Simulation summary

compound, space group, case, functional, remark, result
rhombohedral WRuNiSi3(11-20) surface, R3m, 5.8 Å thick film, BEEF-vdW, -, work function 4.86 eV
monoclinic Ca2AlBiO6, P21/c, -, DFT (PBEsol), -, elastic Debye temperature 544.0 K
triclinic MgMnVP2O8F2, P-1, -, hybrid DFT (HSE06), doubtful, computed widest gap near the Fermi level 1.508 eV
monoclinic Ir8Ni3(100) surface, C2/m, 8.1 Å thick film, DFT (r2SCAN), -, mean distance to the nearest neighbour 2.571 Å; distance between the film's outermost nuclei 7.479 Å; shortest distance between two atoms 2.548 Å
rhombohedral LaYO3, R-3, -, DFT-LDA, -, formation energy -3.79 eV per atom
triclinic Ba4Zn2AsP3, P1, -, hybrid DFT (HSE06), -, computed band gap 0.80 eV
monoclinic Ta3W2Mo(100) surface, P2/m, 5.6 Å thick film, DFT (PBEsol), -, work function 3.96 eV
tetragonal Mn2FeSi, I4/mmm, "v(Fe)^{0} defect, 32-atom cell, chemical potentials of the pure elements", DFT (r2SCAN), "doubtful: the cells may differ in a second way, such as a distortion that only some of them made, so their differences needn't come from the stated change", formation energy 0.37 eV
tetragonal La2AuGe, P4/mmm, "Pt(Au) defect, substitution level 1/8", r²SCAN-L, doubtful: it includes the strain energy of another functional's geometry, substitution energy -0.62 eV
tetragonal Ta4NbMo5(110) surface, P4/mmm, 9.0 Å thick film, hybrid DFT (HSE06), doubtful: it includes the strain energy of another functional's geometry, surface energy 2.93 J/m²
hexagonal SrAgP(11-20) surface, P63/mmc, 8.7 Å thick film, HISS, -, ionization energy 3.90 eV
orthorhombic V3Ni4Si4, Immm, "Va(V)^{0} defect (6-fold site), 33 atoms per supercell", DFT (PBEsol), -, density of states within about 0.4 eV of the Fermi level 0.811 states/eV per atom; spin polarisation near the Fermi level 2.13 %; largest spin moment on one atom 0.142 μB
rhombohedral YNi2Ga, R-3m, -, DFT (PBEsol), -, bulk modulus 102 GPa
hexagonal Au2Ag7, P-62m, "Pt(Ag) defect (11-fold site), substitution level 1/21", optB88-vdW, -, density of states within about 0.4 eV of the Fermi level 0.284 states/eV per atom
orthorhombic Nb2Pt3, Immm, -, DFT (PBEsol), -, computed band gap 0.00 eV
cubic Ba2MgSeO6(110) surface, Fm-3m, 5.6 Å thick film, hybrid DFT (HSE06), -, surface energy 1.11 J/m²
orthorhombic CoNiSi4, Pmmn, "Cu(Co) defect, substitution level 1/4", DFT (r2SCAN), -, lattice constant a 3.790 Å; lattice constant b 5.363 Å; lattice constant c 7.567 Å; mean distance from the doped site to its 8 nearest neighbours 2.369 Å; change in volume per atom 1.446 %
tetragonal RbSrCl2Br(100) surface, P4/mbm, 7.6 Å thick film, DFT (r2SCAN), -, surface energy 0.25 J/m²
hexagonal Ta4ZnGaC2(11-20) surface, P-6m2, 6.2 Å thick film, DFT (r2SCAN), -, surface energy 2.71 J/m²
monoclinic Hf3PtSe8, C2/m, "sheet, 1 layer thick", r²SCAN+D3(BJ), -, cleavage energy 0.34 J/m²
orthorhombic CaYRh4Ge4, Cmmm, "Co(Rh) defect, substitution level 1/12", r²SCAN+rVV10, -, substitution energy 1.14 eV
orthorhombic B4P3N, Imm2, -, M06-SX, -, computed band gap 0.96 eV
HfTi4Se8Te2, P-3m1, "Zr substituting for Ti (site 1 of 2), 1 in 12", r²SCAN+rVV10, -, substitution energy -0.74 eV
Sc4NiCu2Ga, R-3m, -, DFT (PBEsol), -, bulk modulus 100 GPa